DFT results

SnHf2S3Se3 (space group Cm), 2D form, thickness 1 layer | PBE+D3(BJ) | mean NN distance: 2.591 Å | z_max − z_min of the atomic positions: 3.406 Å | unit cell dimension a: 3.697 Å | b: 19.20 Å
(100)-oriented ZrSiS surface (space group P4/nmm), t_film = 5.3 Å | DFT-r2SCAN | mean NN distance: 2.551 Å | extent of the slab's atomic coordinates along the surface normal: 3.602 Å | minimum interatomic distance: 2.473 Å
GaIn2Te4 (space group P3m1), 2D form, thickness 1 layer | PBE+D3(BJ) | mean NN distance: 2.772 Å | z_max − z_min of the atomic positions: 11.21 Å | unit cell dimension a: 4.337 Å
(11-20)-oriented PtSeTe surface (space group P3m1), t_film = 7.8 Å | DFT-PBEsol | mean NN distance: 2.509 Å | extent of the slab's atomic coordinates along the surface normal: 5.948 Å | minimum interatomic distance: 2.418 Å
(110)-oriented NbHfC2 surface (space group P4/mmm), t_film = 6.9 Å | DFT-PBE | mean NN distance: 2.222 Å | extent of the slab's atomic coordinates along the surface normal: 4.595 Å | minimum interatomic distance: 2.104 Å
(11-20)-oriented InAg surface (space group P-6m2), t_film = 6.3 Å | DFT-PBEsol | mean NN distance: 2.773 Å | extent of the slab's atomic coordinates along the surface normal: 4.634 Å | minimum interatomic distance: 2.749 Å
(0001)-oriented Zr3N2 surface (space group R-3c), t_film = 7.9 Å | DFT-PBE | mean NN distance: 2.156 Å | extent of the slab's atomic coordinates along the surface normal: 6.916 Å | minimum interatomic distance: 2.057 Å
(100)-oriented In3PAsSb surface (space group Imm2), t_film = 4.4 Å | DFT-r2SCAN | mean NN distance: 2.578 Å | extent of the slab's atomic coordinates along the surface normal: 4.315 Å | minimum interatomic distance: 2.481 Å